DFT results

We ran hybrid DFT (HSE06) on a Ga vacancy with added 3 H near the interface of amorphous Al2O3 on amorphous InGaZnO4 (0.4 angstroms inside the InGaZnO4 (amorphous) from interface 1) (remark: one site in one model; the defect moves or rebonds away from this site; includes a wider rearrangement of the stack; not checked against measurements) and found that its total binding energy with respect to 3 isolated H atoms (positive = stable), with the charge state held at +3 is 12.94 eV and its total binding energy with respect to 3 isolated H atoms (positive = stable), Fermi level at the a-InGaZnO4 valence band edge is 15.08 eV.